Calculated properties

At the HSE06 level, O-vacancy defect near the interface of an amorphous HfO2 film on amorphous Al2O3 (1.7 Å into the amorphous HfO2 from interface 2, at a site bonded to 1 Al + 2 Hf) (remark: one site in one model; the carrier is trapped on other atoms nearby) shows a net spin magnetic moment in charge state +1 of 1 Bohr magnetons, a smallest Al-Hf spacing across the vacancy for defect charge +1 of 3.37 Å and a largest atomic Hirshfeld spin population, on Hf, charge state +1 of 0.35 Bohr magnetons.

According to r2SCAN+rVV10, a single O adatom on Pt(111) (remark: the program warned about an electronic state) has an adatom–Pt bond length (shortest) at the lowest-barrier diffusion transition state of 1.96 Å, a vertical distance above the clean surface's outermost atom at the saddle of the minimum-barrier hop of 1.38 Å, a Bader charge at the transition state of the lowest-barrier hop of -0.70 e and an absolute Hirshfeld spin moment of the adatom at the saddle point of the easiest hop of 0.00 Bohr magnetons.

At the PBE0-D3(BJ)//ωB97X-D3(BJ) level, the Si(GeH3)F2 + F⁻ channel of DEA to gaseous Si(GeH3)F3 (remark: not checked against measurements) shows a thermodynamic threshold energy at 0 K of 3.32 eV.

According to r2SCAN, an Na atom inserted into amorphous TiN (relaxed from the largest voids, mean over sites) (remark: a learned potential made the glass) has a net atomic charge of Na from Bader analysis, saddle point of the easiest hop of 0.78 e, a V_Bader(Na) at the lowest-barrier saddle point of 6.8 Å3, a Na magnetic moment at the saddle point of the easiest hop of 0.0 Bohr magnetons and a minimum Na–neighbour separation at the saddle point of the most facile hop of 2.14 Å.